Simulation summary

Cu2Ag7 [P-31m, no. 162] by PBEsol -> mean atomic volume 15.6 Å³/atom
Hf2IrSi2 [Immm, no. 71] by r2SCAN -> unit cell dimension a 3.768 Å, b-axis length 5.284 Å, cell length c 8.153 Å, ρ 12.38 g/cm3, average nearest-neighbor distance 2.540 Å, shortest interatomic contact 2.366 Å
SrCaNI [P6_3mc, no. 186], S at the I position, substitution level 1/8 by vdW-DF2 -> total spin moment per cell 1 Bohr magnetons, largest on-site spin moment 0.339 Bohr magnetons
Ti3ZrO [Pm-3m, no. 221] by HSE12s -> calculated bandgap energy 0.00 eV
Ba3Al2GeSi [C2/c, no. 15] by PBEsol -> average DOS within approximately ±0.4 eV of the Fermi level 0.526 states/eV per atom
Sr2RhGa6(10-10) slab [P-3m1, no. 164], 10.4 Å slab by PBEsol+DMFT -> largest paramagnetic-state d-shell local moment at long times 0.049 Bohr magnetons, instantaneous d-shell moment (maximum over sites) 1.149 Bohr magnetons, quasiparticle mass renormalization 1.016
triiron aluminide (Fe3Al) [Fm-3m, no. 225] by BEEF-vdW -> average DOS within approximately ±0.4 eV of the Fermi level 0.960 states/eV per atom, spin polarization P close to the Fermi level -45.76 %, largest on-site spin moment 2.411 Bohr magnetons; vs expt.: ordered moment = 1.46 μB (D03, for Fe, 298 K, A site, neutron diffraction)
InAu2SbBi2, (11-20)-oriented film, film thickness ~9 Å, plane indexed on the ordered lattice by HSE06 (remark: doubtful) -> average DOS within approximately ±0.2 eV of the Fermi level 0.398 states/eV per atom
Ti4TaMn(010) slab [C2/m, no. 12], 8.9 Å slab by PBEsol -> specific surface energy 2.18 J/m²
Ag3Cu2Al2 [R3m], (11-20) surface, 5.6 Å film by LDA -> E_vac − EF 4.36 eV
lacunar spinel V4GaSe8 [F-43m] by HSE06 -> largest on-site spin moment 1.511 Bohr magnetons
Mg7Au [Fm-3m, no. 225], Ca at the Mg position (next to 12 Mg), substitution level 1/56 by PBEsol (remark: doubtful) -> average DOS within approximately ±0.4 eV of the Fermi level 0.476 states/eV per atom
Ni5Al3 [Pbam, no. 55] by r2SCAN -> unit cell dimension a 4.944 Å, b-axis length 9.791 Å, cell length c 3.747 Å, ρ 6.855 g/cm3, average nearest-neighbor distance 2.417 Å, shortest interatomic contact 2.381 Å; vs expt.: Ni5Al3 (Cmmm): density = 6.7 g/cm³
Ga2AlN2As [Pm, no. 6], neutral Al-on-Ga antisite defect (site 3 of 4), relative to the pure elements, supercell of 24 atoms by HSE06 (remark: doubtful: it includes the strain energy of another functional's geometry) -> formation enthalpy -1.09 eV
FeCoPd4Ni10 [C2/m, no. 12] by PBEsol -> calculated bandgap energy 0.00 eV
AgIn3Sb2Te2 [P-4m2, no. 115], neutral Sb monovacancy, relative to the pure elements, supercell of 32 atoms by LDA (remark: doubtful: it includes the strain energy of another functional's geometry) -> formation enthalpy 2.82 eV